Crystal; Space group; System; Functional; Remark; Result
gaseous Mo(O2CH)2⁻; -; sextet, rearranged, anion of: bis(formato)molybdenum; ωB97X-D3(BJ); a ground state's spin is unsure; "Hirshfeld charge of the molybdenum atom 0.21 e; Hirshfeld spin on Mo 4.68"
gas-phase reaction FCN⁻ → CN⁻ + F; -; parent molecule: cyanogen fluoride; ωB97M-V//ωB97X-D3(BJ); not checked against measurements; dissociation energy at 0 K 1.69 eV
monoclinic ZrO2; P21/c; Re on Zr's site, net spin 1 μB at charge -4 and 0 μB at charge -5; r²SCAN; "one charge is never the lowest (negative U); such energies were too low in their lab check"; vertical photoionization energy for electron emission from charge state -5 0.77 eV
adsorbate-free Si(001)-(2×1) with one Sn atom immediately below the reaction site; -; reaction Si2H6(g) → Si2H5* + H* (dissociative adsorption) at the two atoms of one dimer (bare Si and bare Si), lateral cell area of 2.36 nm²; RPBE//r2SCAN+rVV10; not checked against measurements; "adsorption energy of the reactant before it reacts (negative values mean binding) 0.18 eV; reaction energy relative to the separated reactants -1.58 eV"
amorphous InGaZnO4 of low density (4.75 g/cm³); -; "O atom (neighbours Ga at 1.83 Å (which has 3 O), Ga at 1.85 Å (4 O), In at 2.46 Å (5 O); 2.86 Å from the defect) at an O vacancy (charge +1; the missing O was bonded to 2 In, 1 Ga and 1 Zn; nearest metals Ga at 2.1 Å, In at 2.1 Å, Zn at 2.6 Å, In at 2.6 Å and Zn at 3.5 Å)"; LAK on r2SCAN geometries; "a learned potential made the glass; this form is never the stable one in HSE06"; "s-projected atomic spin population (PAW sphere) 0.007 electrons; p-electron spin moment of the atom within its PAW sphere 0.080 electrons"
(101)-oriented α-cristobalite SiO₂ with 4.9 × 10¹⁴ surface F atoms/cm²; -; -; r2SCAN ΔSCF on r2SCAN+rVV10 geometries; its lab check passed, but had no case like this; "Si 2p3/2 core ionization energy at an interior site around 4 Å deep (from the vacuum level, calibrated to one experimental peak) 109.78 eV; O 1s core ionization energy at an interior site around 4 Å deep (from the vacuum level, calibrated to one experimental peak) 538.98 eV"
amorphous-phase Ga₂O₃; -; "Ga atom (neighbours O at 1.81, 1.85, 1.87 and 1.96 Å; nearest metal Ga at 2.80 Å; 4.53 Å from the defect) at an O vacancy (charge +1; the missing O was bonded to 3 Ga; nearest metals Ga at 1.7 Å, Ga at 2.3 Å, Ga at 3.1 Å, Ga at 3.3 Å and Ga at 3.6 Å)"; r²SCAN; "not checked against measurements; a learned potential made the glass; this method's Ga and In couplings were 30 to 70% too small in two measured radicals; the isotropic part lacks core polarization; this form is never the stable one in HSE06"; "isotropic component of the ⁶⁹Ga hyperfine coupling tensor 37.4 MHz; principal hyperfine parameter A_ii(⁶⁹Ga), smallest by absolute value 33.9 MHz; ⁶⁹Ga hyperfine principal value (intermediate in magnitude) 34.2 MHz; principal value of A(⁶⁹Ga) with the largest magnitude 44.2 MHz"
Ti vacancy in a stack of amorphous HfO2 between TiN(001) electrodes; -; electrode plane in contact with the oxide, interface 1, first shell of 5 N + 1 O, defect coverage 8.6×10¹³ cm⁻²; r²SCAN; "one site in one model; not checked against measurements"; formation energy at the electrode's Fermi level (against hcp Ti) 4.22 eV
monoclinic hafnium(IV) oxide; P2₁/c; RTA, 300 K; PBEsol (partly with r2SCAN force constants) + Boltzmann transport (3- and 4-phonon and isotope scattering); the host's anharmonic force constants fit less well than usual; "mean free path below which phonons carry 10% of the heat 3.6 nm; mean free path below which phonons carry 50% of the heat 41 nm; mean free path below which phonons carry 90% of the heat 400 nm"
Mo(C₂H₄)(CO)₃⁻ formation through loss of neutral CO in DEA to gaseous Mo(C₂H₄)(CO)₄; -; -; PBE0-D3(BJ)//ωB97X-D3(BJ); not checked against measurements; 0 K thermochemical limit for the reaction 0.09 eV
elementary step BH₃* → BH₂* + H* on B-covered Mo(110) with 23.2 preadsorbed B atoms per nm²; -; lateral cell area: 1.12 nm²; harmonic transition-state theory on RPBE//rev-vdW-DF2; an adsorbed state may be short-lived; log10(k_rev/s⁻¹) at 300 °C, per site at unit coverages 8.9
unpassivated TiN(100) surface; -; "reaction MoO2Cl* → MoO2* + Cl* (further dissociation; following MoO2Cl2 → MoO2Cl* + Cl*; the grafted Mo is bonded to one N and one Ti of the surface), lateral cell area of 1.16 nm²"; RPBE//r2SCAN+rVV10; "not checked against measurements; other bonds change too"; reaction energy (negative = exothermic) 0.90 eV
gas-phase dissociative ionization e⁻ + InMe2(vinyl) → InMe2 + C2H3⁺ + 2 e⁻; -; -; B2GP-PLYP-D3(BJ)//ωB97X-D3(BJ); not checked against measurements; 0 K thermochemical limit for the reaction 11.64 eV
hydroxylated hexagonal La2O3(0001), with 10.0 OH per nm²; -; "C atom (in C9H17N2Zr; bonded to 3 H and N; one of 4 alike) of the adsorbed product of the step O-H* + ZrCp(NMe2)3 → O-Zr(C5H5)(NMe2)2* + HNMe2, coverage 0.83 per nm²"; HSE06 ΔSCF on r2SCAN+rVV10 geometries; "its lab check passed, but had no case like this; one of several forms of this termination; the surface is metastable, as it has a lower form; the product may have lower forms; a little less sure, as it converged slowly"; E_B(C 1s) (adsorbate-free surface E_vac = 0, calibrated to one experimental line) 289.14 eV
scandium trialuminide; Pm3̄m; O bound to the Sc vacancy; r²SCAN; not checked against measurements; "common logarithm of the vacancy content per matrix atom that puts half of the O in O–vacancy complexes at 100 °C -4.1; common logarithm of the vacancy content per matrix atom that puts half of the O in O–vacancy complexes at 400 °C -2.6; common logarithm of the vacancy content per matrix atom that puts half of the O in O–vacancy complexes at 800 °C -1.9"
dimer-reconstructed Si(100)-(2×1) surface with each dimer atom capped by one F; -; "etch step (*Ge)2SiF2 + HF(g) → (*Ge)SiF3 + *GeH (HF breaking the Si-Ge back bond; once the site has reacted with 1 F2; Ge in place of two of the site's Si neighbours), A = 1.18 nm² per surface cell"; HSE06-D3(BJ)//r2SCAN+rVV10; r2SCAN+rVV10 missed its lab check on barriers; "E(TS) − E(adsorbed state) 1.45 eV; ΔE_TS (relative to the separated reactants) 1.20 eV; reverse activation energy 2.11 eV; max_(i<j) (E_j − E_i) along the reaction path 1.45 eV"